First-principles data

PBEsol run on CdHg4Se3STe (C222_1) finished: energy of mixing from CdHg4Se4Te and CdHg4S4Te in the I-4m2 structure = 5.531 meV/atom